formula & space group & case & method & result \\
\hline
CuAl3 & I4/mmm & on the lattice of TiAl3 & DFT (PBE) & computed band gap 0.0 eV \\
HfTiN2 & R-3m & - & r2SCAN meta-GGA & formation energy -2.0 eV/atom \\